compound  case  functional  Si-Si Wiberg bond order (bond to the leaving group)  IAO charge on the central Si atom [e]  net atomic charge of the leaving Si from IAO population analysis [e]
second transition state in the aqueous oxidation of the Si-Si bond of SiH2(OH)-Si(SiH3)2GeH3 (a cluster model of SiGe) by H2O2  3 further explicit waters, etchant at 1 mol/L, multistep oxidation; at this point: H transfer  ωB97M-V/SMD//B3LYP-D4  0.83  0.95  -0.20
the first intermediate in the aqueous cleavage of the Si-Si bond of Si(OH)3-SiH3 (a cluster model of silicon) by OH⁻  2 further explicit waters, etchant at 1 mol/L, associative path; at this point: adduct  ωB97M-V/SMD//B3LYP-D4  0.84  1.55  0.21